## KMgAsO4 [P63, hexagonal]
r²SCAN results
algebraically smallest principal piezoelectric strain constant under a polar-axis field: -2.2 pC/N
k²_max (thickness-shear mode): 3.8 %
maximum effective transverse piezoelectric coefficient e31,f: 0.30 C/m²
highest thin-film figure of merit for energy harvesting (e31,f²/ε): 1.4 GPa

## NaBi3 [Cmmm, orthorhombic]
r²SCAN+rVV10 results
enthalpy of formation: -0.2 eV atom⁻¹

## V3Be7Si2 [R3m]
r²SCAN results
phonon-limited resistivity at 300 K along the most conductive direction (r2SCAN): 28.91 μΩ·cm
ρ_max/ρ_min over crystal directions in r2SCAN: 1.71
phonon contribution to the resistivity at 77 K (Ziman formula, r2SCAN meta-GGA): 2.09 μΩ·cm
relative temperature coefficient of the electron-phonon resistivity, d(ln ρ)/dT, at 300 K: 0.452 % per K
Drude mean free time of electrons at 300 K from the r2SCAN functional: 15.6 fs
r2SCAN plasma frequency: 3.06 eV

## FeCo4Al3 [P4/mmm, tetragonal]
Meep, on r²SCAN results
polarization extinction ratio (PER) of the wire grid at 365 nm: 24.1 dB
optical transmission through the wire-grid polarizer (WGP) at 365 nm: 65 %

## MgCd4Ge2Te4Se3 [P3m1]
a fit to the RPA's screening (on r²SCAN's bands) results
range-separation parameter of the model dielectric function: 1.13 Å⁻¹

## α-germanium(II) selenide [Pnma, orthorhombic], carriers: electrons
HSE06 with spin-orbit coupling where it matters, at 300 K results
density of states effective mass for electrons m_de with the HSE06 hybrid functional: 0.15 m0

## TaFe2Ru9Ga2Al4 [C2/m, monoclinic], double counting: fixed, bands: r2scan, kelvin: 600
r²SCAN+DMFT at 600 K with a fixed double counting results
relative change in resistivity for a tenfold reduction in the assumed scattering rate: 39 %
paramagnetic-state electron thermal conductivity at 600 K from dynamical mean-field theory: 8.5 W/(m K)

## Ba2TaNbO6 [Fm-3m, cubic]
r²SCAN results
ω_p,mid/ω_p,max (principal values): 1
α_sol (flat surface): 52 %
luminous transmittance in daylight (10 nm film): 90 %
−Re(ε)/Im(ε) at a wavelength of 633 nm: 0.51
reflectance at 633 nm: 35 %
a* minus b* in the CIE L*a*b* colour space: 15